Calculated properties

YScN2 (space group R3m); PET-OMat-S+D3(BJ) (machine-learned potential); E_f -1.65 eV per atom
ZnBeS2 (space group P3m1); PBEsol; bulk modulus K 86 GPa
NaN3 (space group R-3m), under 2.5 GPa; LDA; conduction-band effective mass 1.45 m₀
ceria (CeO2) (space group Fm-3m), under 6 GPa; PBEsol; cell length a 5.346 angstrom; volumetric mass density 7.484 g/cm^3; mean nearest-neighbour distance 2.315 angstrom; shortest Ce nearest-neighbour distance 2.315 angstrom; maximum distance from Ce to its first-shell neighbors 2.315 angstrom; ΔV/V0 -2.868 % [experimental value: CeO2 (Fm-3m) at ambient pressure: density 7.3 g/cm³ (given as specific gravity); CeO2 (cerianite, Fm-3m) at ambient pressure: a = 5.411 Å]